We ran PW91 on a (100)-oriented surface of Ta2O5 (space group Cmmm) (7.7 Å film) and found that its ionization energy is 6.5 eV.